First-principles data

Task: estimate the PBEsol result for YScAlN₃ in C2/c.
Answer: mean electron effective mass 0.30 electron masses